Li6PdPt2 (P6/mmm, no. 191) by r2SCAN+rVV10 → highest plasma frequency of any direction 8.52 eV, difference between the highest and the lowest plasma frequency 4.54 eV
Li5H4F (R3m, no. 160) by DFT-r2SCAN → electronic permittivity by r2SCAN 2.72